First-principles data

* iron on the indium site with added hydrogen near the interface of a-HfO₂ on a-In₂O₃, 3.0 Å into the a-In₂O₃ from interface 1: HISS (remark: one site in one model; includes a wider rearrangement of the stack; not checked against measurements) binding energy (positive if bound) relative to a free H atom (charge +4 before and after) 6.70 eV, binding energy (positive if bound) relative to a free H atom (charge +3 before and after) 4.99 eV, binding energy (positive if bound) relative to a free H atom (charge +2 before and after) 3.99 eV, binding energy (positive if bound) relative to a free H atom (Fermi level at the VBM of amorphous In2O3) 6.24 eV, binding energy (positive if bound) relative to a free H atom (Fermi level at mid-gap of amorphous In2O3) 4.91 eV
* B on Si's site with added H near the interface of SiO2 on Si(001) (model 2), 0.6 Å into the amorphous SiO2 from interface 1: HISS (remark: one site in one model; not checked against measurements) binding energy (positive if bound) relative to a free H atom (charge +1 before and after) 1.34 eV, binding energy (positive if bound) relative to a free H atom (charge 0 before and after) 3.13 eV, binding energy (positive if bound) relative to a free H atom (Fermi level at the VBM of Si) 2.76 eV, binding energy (positive if bound) relative to a free H atom (Fermi level at mid-gap of Si) 3.13 eV, binding energy (positive if bound) relative to a free H atom (Fermi level at the CBM of Si) 2.97 eV
* carbon on the oxygen site with added hydrogen near the interface of a-SiO₂ on a-InGaZnO₄, 2.5 Å into the a-InGaZnO₄ from interface 2: HISS (remark: one site in one model; includes a wider rearrangement of the stack; an unsure charge correction; the passivant doesn't stay bonded at the defect; not checked against measurements) binding energy (positive if bound) relative to a free H atom (charge +6 before and after) 2.99 eV, binding energy (positive if bound) relative to a free H atom (Fermi level at the VBM of amorphous InGaZnO4) 6.16 eV, binding energy (positive if bound) relative to a free H atom (Fermi level at mid-gap of amorphous InGaZnO4) 4.38 eV
* Ga DB (N_3 back-bonds) with added H, SiO₂ on polar GaN, near-interface, 0.6 Å into the GaN from its (0001) gallium-face interface with SiO₂ (interface 1): HSE06 (remark: one site in one model; a lower structure may be missing; not checked against measurements) binding energy (positive if bound) relative to a free H atom (Fermi level at mid-gap of GaN) 1.96 eV, binding energy (positive if bound) relative to a free H atom (Fermi level at the CBM of GaN) 3.29 eV